ZrSi (space group Fm-3m), on the lattice of ZrAs
functional: PET-OMat-S (machine-learned potential)
shear modulus (Hill average): 38.87 GPa
Young's modulus (Hill average): 102.8 GPa
elastic constant C11: 228.8 GPa
elastic constant C12: 29.86 GPa
elastic constant C44: 18.19 GPa

Mn3Co3Ni2N2 (space group P4mm, No. 99)
functional: PET-OMat-S (machine-learned potential)
shear modulus (Hill average): 66.05 GPa
Young's modulus (Hill average): 171.9 GPa
energy relative to the P-4m2 order: 6.806 meV/atom

Hg2SSe (space group Cm, No. 8)
functional: Stillinger-Weber (force field)
shear modulus (Hill average): 21.29 GPa
Young's modulus (Hill average): 57.05 GPa
Poisson's ratio (Hill average): 0.340
longitudinal speed of sound in a polycrystal: 3.312 km/s
transverse speed of sound in a polycrystal: 1.631 km/s
elastic Debye temperature: 182.7 K

Hf2NbTiO8 (space group P-42m, No. 111)
functional: CHGNet 0.3.0 (machine-learned potential)
shear modulus (Hill average): 49.20 GPa
Young's modulus (Hill average): 136.9 GPa
elastic constant C11: 288.4 GPa
elastic constant C12: 178.1 GPa
elastic constant C13: 152.1 GPa
elastic constant C33: 355.4 GPa

ScCuSTe (space group Pmm2, No. 25)
functional: PET-OMat-S (machine-learned potential)
shear modulus (Hill average): 22.19 GPa
Young's modulus (Hill average): 54.95 GPa
Poisson's ratio (Hill average): 0.238
longitudinal speed of sound in a polycrystal: 3.588 km/s
transverse speed of sound in a polycrystal: 2.103 km/s
elastic Debye temperature: 247.0 K

Si3N2P2 (space group P21/m)
functional: PBEsol
shear modulus (Hill average): 60.54 GPa
Young's modulus (Hill average): 147.8 GPa

Ti3NbB4 (space group Pm, No. 6)
functional: MACE-MPA-0 (machine-learned potential)
shear modulus (Hill average): 166.7 GPa
Young's modulus (Hill average): 401.9 GPa

SnGeSiN4 (space group Pm, No. 6)
functional: PET-OMAD-S+D3(BJ) (machine-learned potential)
shear modulus (Hill average): 65.52 GPa
Young's modulus (Hill average): 172.5 GPa

Ga2Al4NP5 (space group P3m1, No. 156)
functional: PET-OMAD-S (machine-learned potential)
shear modulus (Hill average): 39.12 GPa
Young's modulus (Hill average): 102.1 GPa
elastic constant C11: 135.7 GPa
elastic constant C12: 68.06 GPa
elastic constant C13: 50.23 GPa
elastic constant C33: 182.3 GPa

zinc-blende AlP (space group F-43m)
functional: GFN1-xTB (tight binding)
shear modulus (Hill average): 38.01 GPa
Young's modulus (Hill average): 96.73 GPa
energy relative to the wurtzite structure: -5.17 meV/atom
Poisson's ratio (Hill average): 0.272
Vickers hardness (empirical estimate): 5.740 GPa
longitudinal speed of sound in a polycrystal: 7.370 km/s
expt.: microindentation hardness 5.5 GPa

LiBiH6 (space group R-3, No. 148)
functional: PET-MAD-S 1.6 (machine-learned potential)
shear modulus (Hill average): 11.51 GPa
Young's modulus (Hill average): 21.70 GPa
elastic constant C11: 21.50 GPa
elastic constant C12: -11.03 GPa
elastic constant C13: 4.41 GPa
elastic constant C33: 31.38 GPa

RuCoAl (space group I4mm, No. 107)
functional: PET-OMat-S (machine-learned potential)
shear modulus (Hill average): 91.83 GPa
Young's modulus (Hill average): 235.4 GPa
elastic constant C11: 252.9 GPa
elastic constant C12: 127.0 GPa
elastic constant C13: 154.5 GPa
elastic constant C33: 238.7 GPa

TiSiO4 (space group Pmma)
functional: rigid-ion Morse (force field)
shear modulus (Hill average): 33.11 GPa
Young's modulus (Hill average): 90.19 GPa
Poisson's ratio (Hill average): 0.362
longitudinal speed of sound in a polycrystal: 8.884 km/s
transverse speed of sound in a polycrystal: 4.133 km/s
elastic Debye temperature: 510.7 K

GaAlP2 (space group R3m, No. 160)
functional: GFN1-xTB (tight binding)
shear modulus (Hill average): 38.17 GPa
Young's modulus (Hill average): 96.65 GPa
elastic constant C11: 127.4 GPa
elastic constant C12: 44.36 GPa
elastic constant C13: 35.64 GPa
elastic constant C33: 133.8 GPa

TiNi4Al (space group F-43m)
functional: MACE-MPA-0 (machine-learned potential)
shear modulus (Hill average): 69.07 GPa
Young's modulus (Hill average): 181.6 GPa
elastic constant C11: 230.6 GPa
elastic constant C12: 129.1 GPa
elastic constant C44: 84.90 GPa
Poisson's ratio (Hill average): 0.314

YScGaN3 (space group P3m1, No. 156)
functional: PET-OMAD-S+D3(BJ) (machine-learned potential)
shear modulus (Hill average): 88.18 GPa
Young's modulus (Hill average): 229.8 GPa
elastic constant C11: 349.3 GPa
elastic constant C12: 141.8 GPa
elastic constant C13: 99.29 GPa
elastic constant C33: 372.4 GPa

MgMnF4 (space group Cmmm, No. 65)
functional: PET-OMat-S (machine-learned potential)
shear modulus (Hill average): 27.08 GPa
Young's modulus (Hill average): 73.57 GPa
Poisson's ratio (Hill average): 0.358
longitudinal speed of sound in a polycrystal: 5.992 km/s
transverse speed of sound in a polycrystal: 2.816 km/s
elastic Debye temperature: 405.7 K

Co2GeSi2 (space group I4/mmm, No. 139)
functional: MACE-MPA-0 (machine-learned potential)
shear modulus (Hill average): 35.57 GPa
Young's modulus (Hill average): 97.32 GPa
elastic constant C11: 158.8 GPa
elastic constant C12: 113.8 GPa
elastic constant C13: 90.35 GPa
elastic constant C33: 199.3 GPa

GeSi7C8 (space group R3m, No. 160)
functional: SevenNet-0 (machine-learned potential)
shear modulus (Hill average): 117.0 GPa
Young's modulus (Hill average): 294.6 GPa
elastic constant C11: 390.0 GPa
elastic constant C12: 127.2 GPa
elastic constant C13: 94.70 GPa
elastic constant C33: 416.5 GPa

half-Heusler LuNiBi (space group F-43m, No. 216)
functional: MACE-MPA-0 (machine-learned potential)
shear modulus (Hill average): 49.24 GPa
Young's modulus (Hill average): 126.0 GPa
elastic constant C11: 168.3 GPa
elastic constant C12: 58.48 GPa
elastic constant C44: 45.77 GPa
Poisson's ratio (Hill average): 0.279

SbBiSe2Te (space group R3m)
functional: LDA
shear modulus (Hill average): 28.75 GPa
Young's modulus (Hill average): 72.14 GPa
elastic constant C11: 96.93 GPa
elastic constant C12: 26.35 GPa
elastic constant C13: 34.73 GPa
elastic constant C33: 62.07 GPa

InTe (space group R3m, No. 160)
functional: optB88-vdW
shear modulus (Hill average): 11.33 GPa
Young's modulus (Hill average): 28.78 GPa
elastic constant C11: 47.96 GPa
elastic constant C12: 14.56 GPa
elastic constant C13: 11.09 GPa
elastic constant C33: 26.79 GPa

BaSrRu2O6 (space group P4/mmm, No. 123)
functional: SevenNet-l3i5 (machine-learned potential)
shear modulus (Hill average): 62.04 GPa
Young's modulus (Hill average): 164.9 GPa
elastic constant C11: 245.8 GPa
elastic constant C12: 122.9 GPa
elastic constant C13: 120.7 GPa
elastic constant C33: 231.1 GPa

WMoCo6 (space group P-6m2)
functional: PET-OMat-S (machine-learned potential)
shear modulus (Hill average): 131.6 GPa
Young's modulus (Hill average): 334.1 GPa
elastic constant C11: 432.3 GPa
elastic constant C12: 166.0 GPa
elastic constant C13: 129.5 GPa
elastic constant C33: 460.6 GPa